We ran r²SCAN on a (211)-oriented surface of antifluorite dirubidium oxide (Fm-3m) and found that its surface energy is 0.30 J/m2.
When a (111)-oriented surface of Zr2As3Se (P4mm) is calculated with r²SCAN, the surface energy is 0.73 J/m2.
When a (001)-oriented surface of scandium arsenate (I41/a) is calculated with r2SCAN+rVV10, the surface energy is 1.00 J/m2.
We ran r²SCAN on a (10-1)-oriented surface of Cu3Pd4 (C2/m) (remark: perhaps lowered by a distortion) and found that its surface energy is 1.60 J/m2.
We ran r2SCAN+rVV10 on a (110)-oriented surface of cubic perovskite NbBaO3 and found that its surface energy is 1.76 J/m2.
We ran r²SCAN on the (110) surface of Li2PbGeS4 (I-42m) and found that its surface energy is 0.46 J/m2.
We ran r²SCAN on a (001)-oriented surface of PtIr5 (P4/mmm) and found that its surface energy is 2.36 J/m2.
We ran r2SCAN+rVV10 on a (21-31)-oriented surface of Ge4TeSe3 (R3m) (remark: perhaps lowered by a distortion) and found that its surface energy is 0.40 J/m2.
When a (001)-oriented surface of Nb2SrO4 (Pbcm) is calculated with r²SCAN, the surface energy is 0.98 J/m2.
We ran r²SCAN on a (221)-oriented surface of PdLi3 (Fm-3m) (remark: perhaps lowered by a distortion) and found that its surface energy is 0.67 J/m2.
When the (112) surface of AgCdGaTe3 (Cm) is calculated with r²SCAN, the surface energy is 0.28 J/m2.
When a (100)-oriented surface of L12 NiFe3 is calculated with r²SCAN, the surface energy is 2.42 J/m2.
When a (110)-oriented surface of NbGdCaBaO6 (P222) is calculated with r²SCAN, the surface energy is 1.10 J/m2.
When the (011) surface of Cu2SnTe2Se (Imm2) is calculated with r2SCAN+rVV10, the surface energy is 0.50 J/m2.
We ran r²SCAN on a (110)-oriented surface of Ni8Si (I4/mmm) and found that its surface energy is 2.43 J/m2.
When a (010)-oriented surface of WVHf (Imma) is calculated with r²SCAN, the surface energy is 2.76 J/m2.
When a (0001)-oriented surface of Al3Ni4Mn (R-3m) is calculated with r²SCAN, the surface energy is 2.10 J/m2.
When a (21-31)-oriented surface of lithium niobate-type magnesium metatitanate is calculated with r²SCAN, the surface energy is 1.69 J/m2.
We ran r²SCAN on a (101)-oriented surface of Sn5Sr2Li3 (Ibam) and found that its surface energy is 0.54 J/m2.
When a (100)-oriented surface of AlCuMgLi (F-43m) is calculated with r²SCAN, the surface energy is 1.20 J/m2.
We ran r²SCAN on the (10-11) surface of WC-type MoN (P-6m2) and found that its surface energy is 1.79 J/m2.
When the (02-21) surface of Mg3MnNi8 (R3m) is calculated with r²SCAN, the surface energy is 1.92 J/m2.
We ran r²SCAN on a (100)-oriented surface of TlPd2Li (I4/mmm) and found that its surface energy is 0.96 J/m2.
We ran r2SCAN+U on a (10-17)-oriented surface of O3-type sodium chromite and found that its surface energy is 1.24 J/m2.